Calculated properties

Task: estimate the BEEF-vdW on rescaled rev-vdW-DF2 geometries result for one Mo atom filling a monovacancy 4.6 Å beneath the Nb(110) surface (remark: the same calculation in rev-vdW-DF2 missed its lab check on pure metals).
Answer: substitutional formation energy E_form (Mo supplied by solid molybdenum, Nb removed to solid niobium) -0.26 eV

Task: estimate the harmonic transition-state theory on RPBE//rev-vdW-DF2 result for the elementary step C2H4* → CH2CH* + H* on C-covered Rh(111) with 4.0 preadsorbed C atoms per nm² (periodic surface cell of 1.01 square nanometres).
Answer: decadic logarithm of the forward rate coefficient in s⁻¹ at 200 °C 5.2, decadic logarithm of the forward rate coefficient in s⁻¹ at 300 °C 6.4, decadic logarithm of the forward rate coefficient in s⁻¹ at 400 °C 7.3 and common logarithm of the rate constant of the back reaction in s⁻¹ per site, at 300 °C and unit coverages 9.3

Task: estimate the r2SCAN+rVV10 result for a free-standing (11-20) film of 8 cation layers cut from hexagonal (P-3m1) La2O3 (indexed on a 3.9 × 3.9 × 6.1 Å cell, bare) (remark: this method missed its lab check).
Answer: expansion (+) or contraction (−) of the 1–2 cation layer spacing relative to bulk (numbering starts at the outermost layer, both faces averaged) -5.3 %, expansion (+) or contraction (−) of the 2–3 cation layer spacing relative to bulk (numbering starts at the outermost layer, both faces averaged) 2.6 %, expansion (+) or contraction (−) of the 3–4 cation layer spacing relative to bulk (numbering starts at the outermost layer, both faces averaged) -0.6 % and expansion (+) or contraction (−) of the 4–5 cation layer spacing relative to bulk (numbering starts at the outermost layer, both faces averaged) 0.6 %

Task: estimate the harmonic transition-state theory on r2SCAN+rVV10//rev-vdW-DF2 result for the reaction cyclo[CH2CH2CH2CH2CH2]* → cyclo[CH2CH2CH2CH2CH]* + H* on Ir(211) (remark: the same calculation in rev-vdW-DF2 missed its lab check on barriers).
Answer: decadic logarithm of the forward rate coefficient in s⁻¹ at 200 °C 11.0, decadic logarithm of the forward rate coefficient in s⁻¹ at 300 °C 11.2, decadic logarithm of the forward rate coefficient in s⁻¹ at 400 °C 11.3, common logarithm of the rate constant of the back reaction in s⁻¹ per site, at 300 °C and unit coverages 2.1 and log10 of the reactive sticking probability at 300 °C 0.0